Calculated properties

monoclinic cesium lanthanum zirconium selenide Cs2La2ZrSe6 (C2/m); r2SCAN+rVV10; me*: 0.87 m0
hexagonal Mg2Tl intermetallic (P-62m); r2SCAN; optical absorption per unit volume of a small spherical particle in water between 400 and 700 nm: 7.4 μm²/μm³; optical absorption per unit volume of a small spherical particle in water between 700 and 1350 nm: 2.4 μm²/μm³
monoclinic Cu2ZrTeSe2 (C2/m); r2SCAN; closest Cu–Se contact distance: 2.40 Å; closest Zr–Se contact distance: 2.55 Å; closest Cu–Te contact distance: 2.59 Å
monoclinic Nb2Rh4Zn3 intermetallic (C2/m); r2SCAN; elastic constant C11: 307 GPa; elastic constant C12: 193 GPa; elastic constant C13: 143 GPa; elastic constant C22: 252 GPa; elastic constant C23: 162 GPa; elastic constant C33: 293 GPa